DFT results

At the r2SCAN+rVV10 level, the reaction H2O(g) → OH* + H* (dissociative adsorption) at the two atoms of one dimer (bare Si and bare Si) on silicon (001)-2x1 passivated with chlorine except at the sites involved (simulation cell of area 2.36 nm²) (remark: this method missed its lab check on barriers) shows a transition-state energy above the adsorbed reactants of 0.42 eV, a barrier height measured from the separated reactants of -0.80 eV and a reverse activation energy of 2.14 eV. At the rev-vdW-DF2//r2SCAN+rVV10 level, the reaction OH* + pyrrole → NC4H4* + H2O on SiOCH, modeled as methylated amorphous SiO2 with 2.8 Si-CH3 and 1.4 OH per nm² (supercell area of 1.45 nm²) (remark: r2SCAN+rVV10 missed its lab check on barriers; one patch of a glass that a learned potential made; the slab may have a lower form) shows a ΔE‡ (from the adsorbed state) of 1.95 eV and an energy of the transition state with respect to the separated reactants of 1.31 eV.